First-principles data

According to r2SCAN+rVV10, lakargiite (calcium zirconate) has a G of 94 GPa and an elastic modulus of 238 GPa. In the lab, it shows a Young's modulus of 180 GPa (ceramic).